Simulation summary

Q: What does r2SCAN+rVV10 give for a (0 1 0)-oriented surface of Ca1 Ga2 Te4 (Cccm, No. 66)?
A: The surface formation energy is 0.42 J/m^2.

Task: estimate the r²SCAN result for the (100) surface of Lu17MnAl6O36 (P1).
Answer: surface formation energy 1.63 J/m^2